compound & space group & case & theory & remark & result \\
\hline
L11 CoPt & - & Zn$_{\mathrm{Co}}$ center, with 6.25% zinc & WC & - & density of states within about 0.4 eV of the Fermi level 1.091 states/eV per atom; spin polarisation near the Fermi level -58.71 %; net spin moment of the cell 30.68 μB; largest spin moment on one atom 1.854 μB \\
ordered CdS$_{0.5}$Se$_{0.5}$ & R-3m, No. 166 & - & optB88-vdW & - & density of states within about 0.4 eV of the Fermi level 0.132 states/eV per atom \\
PbPd$_2$As$_2$ & P4/nmm, No. 129 & Pb$_{\mathrm{Pd}}^{0}$ center (5-fold site), calculated in a cell of 30 atoms & SCAN & - & density of states within about 0.4 eV of the Fermi level 0.398 states/eV per atom \\
TiSb$_2$ & I4/mcm, No. 140 & V$_{\mathrm{Sb}}^{0}$ center, calculated in a cell of 24 atoms & r2SCAN meta-GGA & - & density of states within about 0.4 eV of the Fermi level 0.530 states/eV per atom \\
Ta$_2$W$_3$Ge$_2$Si$_8$ & Fmm2, No. 42 & Ga$_{\mathrm{Ge}}$ center, with 25% gallium & WC & - & density of states within about 0.4 eV of the Fermi level 0.260 states/eV per atom \\
Hf2Pd & I4/mmm & Zr substituting for Hf, 5.56% Zr & DFT (PBEsol) & - & density of states within about 0.4 eV of the Fermi level 0.645 states/eV per atom \\
HfZr2TiN4 & Pmm2 & neutral N vacancy (site 2 of 4), 32-atom cell & DFT (PBEsol) & - & density of states within about 0.4 eV of the Fermi level 0.372 states/eV per atom \\
Zr$_6$CN$_5$ & P-3m1, No. 164 & S$_{\mathrm{N}}$ center (site 2 of 3), with 20% sulfur & TPSS & - & density of states within about 0.4 eV of the Fermi level 0.354 states/eV per atom \\
ordered SnS$_{0.25}$Se$_{1.25}$Te$_{0.5}$ & P3m1, No. 156 & Bi$_{\mathrm{Te}}$ center (site 1 of 2), with 25% bismuth & PBE+D3 & - & density of states within about 0.4 eV of the Fermi level 0.322 states/eV per atom \\
WNbS$_2$Te$_2$ & P3m1, No. 156 & - & rVV10 & doubtful: the average over energy may be far from the value at the Fermi level itself, and can even change the other way & density of states within about 0.4 eV of the Fermi level 0.451 states/eV per atom \\
Si4Ge3Sn & P3m1 & neutral Si vacancy (next to 1 Ge and 3 Si), 32-atom cell & DFT (PBEsol) & - & density of states within about 0.4 eV of the Fermi level 0.192 states/eV per atom \\
Sr3Zr2RuO9 & P-3m1 & - & DFT (PBEsol) & - & density of states within about 0.4 eV of the Fermi level 0.208 states/eV per atom; spin polarisation near the Fermi level -65.84 %; shear modulus (Hill average) 87.69 GPa; Young's modulus (Hill average) 225.3 GPa; elastic constant C11 287.8 GPa; elastic constant C12 109.6 GPa \\
Ti3Nb2CN4 & Cm & Bi substituting for Nb (next to 2 C and 4 N), 1 in 6 & DFT-LDA & - & density of states within about 0.4 eV of the Fermi level 0.385 states/eV per atom \\
SiC & I4/mmm, No. 139 & B$_{\mathrm{C}}$ center, biaxial ε$_∥$ = +2% on (001), doping level 1/16 & r2SCAN meta-GGA & - & density of states within about 0.4 eV of the Fermi level 0.149 states/eV per atom \\
VNbMo$_2$O$_{10}$ & P4mm, No. 99 & - & MS2 & doubtful & density of states within about 0.4 eV of the Fermi level 0.190 states/eV per atom; spin polarisation near the Fermi level -31.47 % \\
LaYPt$_4$Si$_4$ & Cmmm, No. 65 & V$_{\mathrm{Pt}}^{0}$ center (site 1 of 2), calculated in a cell of 30 atoms & DFT (PBEsol) & - & density of states within about 0.4 eV of the Fermi level 0.404 states/eV per atom \\
BaGa$_5$ & P6/mmm, No. 191 & - & DFT (PBEsol) & - & density of states within about 0.4 eV of the Fermi level 0.435 states/eV per atom \\
NbWSe$_2$Te$_2$ & P3m1, No. 156 & - & DFT (PBE) & doubtful: the average over energy may be far from the value at the Fermi level itself, and can even change the other way & density of states within about 0.4 eV of the Fermi level 0.453 states/eV per atom \\
CaCu5 & P6/mmm & - & DFT (PBE) & - & density of states within about 0.4 eV of the Fermi level 0.400 states/eV per atom \\
ordered Ti$_{0.6}$Zr$_{0.4}$N & C2/m, No. 12 & - & DFT (PBEsol) & doubtful: the k-mesh, or the interpolation on it, may be too coarse & density of states within about 0.4 eV of the Fermi level 0.402 states/eV per atom \\
MoAs & P6$_3$/mmc, No. 194 & W$_{\mathrm{Mo}}$ center (site 2 of 2), 1-in-16 replacement & DFT (PBEsol) & - & density of states within about 0.4 eV of the Fermi level 0.475 states/eV per atom \\
NbMoSSe3 & P3m1 & neutral Nb vacancy, 24-atom cell & GFN1-xTB (tight binding) & doubtful: the average over energy may be far from the value at the Fermi level itself, and can even change the other way & density of states within about 0.4 eV of the Fermi level 0.539 states/eV per atom \\
1T-TiSe$_2$ & - & In$_{\mathrm{Ti}}$ center, 1-in-9 replacement & rVV10 & - & density of states within about 0.4 eV of the Fermi level 0.358 states/eV per atom \\
Nb$_5$C$_2$N$_3$ & Cm, No. 8 & Ti$_{\mathrm{Nb}}$ center (site 3 of 5), 1-in-15 replacement & DFT (PBE) & - & density of states within about 0.4 eV of the Fermi level 0.495 states/eV per atom \\